Computed values

r2SCAN predicts that intermetallic YPt6Sn (No. 123) has an interband part of Im ε(ω) at a photon energy of 0.5 eV of 22, an interband part of Im ε(ω) at a photon energy of 0.75 eV of 27, an interband part of Im ε(ω) at a photon energy of 1 eV of 24, an interband part of Im ε(ω) at a photon energy of 1.25 eV of 27, an interband part of Im ε(ω) at a photon energy of 1.5 eV of 36 and an interband part of Im ε(ω) at a photon energy of 2 eV of 28.

r2SCAN predicts that Sr2Mg3ZnGe4 (P-4m2) has an interband part of Im ε(ω) at a photon energy of 3 eV of 23 and an interband part of Im ε(ω) at a photon energy of 5 eV of 6.3.

r2SCAN predicts that Mg2TaPd9 (P4/mmm) has an interband part of Im ε(ω) at a photon energy of 0.5 eV of 39, an interband part of Im ε(ω) at a photon energy of 0.75 eV of 33, an interband part of Im ε(ω) at a photon energy of 1 eV of 25, an interband part of Im ε(ω) at a photon energy of 1.25 eV of 21, an interband part of Im ε(ω) at a photon energy of 1.5 eV of 27 and an interband part of Im ε(ω) at a photon energy of 2 eV of 37.

r2SCAN predicts that VMoZn4 (F-43m) has an interband part of Im ε(ω) at a photon energy of 3 eV of 22 and an interband part of Im ε(ω) at a photon energy of 5 eV of 9.2.